With r²SCAN, we obtain for cubic Rb2GeF6 a heat of formation of -3.01 eV/atom.
Calculations on AlGa3P4 (P-43m, No. 215) with LDA yield a heat of formation of -0.44 eV/atom.
With PBE, we obtain for WGe2Ru (Fm-3m, No. 225) a heat of formation of 0.20 eV/atom.
With PBEsol, we obtain for Hf2CuAl (P4/mmm, No. 123) a heat of formation of -0.25 eV/atom.
With PBEsol, we obtain for Ba2ZnN2 (I4/mmm, No. 139) a heat of formation of -0.53 eV/atom.
With r²SCAN, we obtain for MoWC (Pmn2_1, No. 31) a heat of formation of -0.11 eV/atom.
Calculations on LaAuGe (P6_3mc, No. 186) with SevenNet-0 (machine-learned potential) yield a heat of formation of -0.89 eV/atom.
With PET-OMAD-S (machine-learned potential), we obtain for CaMg2As2 (P-3m1, No. 164) a heat of formation of -0.95 eV/atom.
With MACE-MPA-0 (machine-learned potential), we obtain for TaSi (Pm-3m, No. 221) a heat of formation of -0.10 eV/atom.
With PBEsol, we obtain for WGeTi (I4mm, No. 107) a heat of formation of -0.26 eV/atom.
With PBEsol, we obtain for LuHgSn (F-43m, No. 216) a heat of formation of -0.31 eV/atom.
Calculations on YAgSn (P6_3mc, No. 186) with PBEsol+SOC (remark: doubtful: it includes the strain energy of another functional's geometry) yield a heat of formation of -0.68 eV/atom.
Calculations on VWSi4 (Cmmm, No. 65) with PET-OMat-S (machine-learned potential) yield a heat of formation of -0.38 eV/atom.
With r²SCAN, we obtain for TaAs2 (I4/mmm, No. 139) a heat of formation of -0.23 eV/atom.
With PET-MAD-S 1.6 (machine-learned potential), we obtain for HfZrNb2N4 (I-4m2, No. 119) a heat of formation of -1.54 eV/atom.
Calculations on RuPtAgGa (F-43m, No. 216) with PET-OMAD-S (machine-learned potential) yield a heat of formation of 0.00 eV/atom.